First-principles data

compound; space group; system; method; result
ScIrAl5(1 1 2) surface; No. 123; -; the study of adsorption in HSE06 (starting from r2SCAN's structures); adsorption energy E_ads of Cl at the HSE06 level -1.934 eV
ZrMo2Al4; I4/mmm; (101) surface; the study of adsorption in HSE06 (starting from r2SCAN's structures); adsorption energy E_ads of Cl at the HSE06 level -1.385 eV
Cu6ZnAl3(0 1 0) surface; No. 11; -; the study of adsorption in HSE06 (starting from r2SCAN's structures); adsorption energy E_ads of Cl at the HSE06 level -0.903 eV
TiGaSi(0 1 0) surface; No. 63; -; the study of adsorption in HSE06 (starting from r2SCAN's structures); "adsorption energy E_ads of Cl at the HSE06 level -1.81 eV; ΔE_ads(OH) at the HSE06 level -1.28 eV; HSE06-calculated ΔE_Cl* − ΔE_OH* -0.532 eV"
Ruddlesden-Popper Sr2TiO4(0 0 1) surface; No. 139; -; the study of adsorption in HSE06 (starting from r2SCAN's structures); adsorption energy E_ads of Cl at the HSE06 level 0.45 eV
Lu2AgAl3; R-3m; (02-21) surface, slab: large; the study of adsorption in HSE06 (starting from r2SCAN's structures); "adsorption energy E_ads of Cl at the HSE06 level -2.50 eV; ΔE_ads(OH) at the HSE06 level -2.10 eV; HSE06-calculated ΔE_Cl* − ΔE_OH* -0.403 eV"
YMgGa(11-21) surface; No. 189; -; the study of adsorption in HSE06 (starting from r2SCAN's structures); adsorption energy E_ads of Cl at the HSE06 level -2.881 eV